DFT results

Ni2V4O9 (P-1); r²SCAN+U; formation energy: -2.15 eV per atom
Nb3Rh (Pm-3n); r²SCAN; formation energy: -0.32 eV per atom
ZrNiIr (Imma); r²SCAN; formation energy: -0.67 eV per atom
Hg2CdSeS2 (Cmc2_1); r²SCAN; formation energy: -0.40 eV per atom